DFT results

crystal & symmetry & theory & formation energy [eV atom⁻¹] \\
\hline
orthorhombic Sn₂Si₂CGe₃ & Cmm2, orthorhombic & HSE & 0.28 \\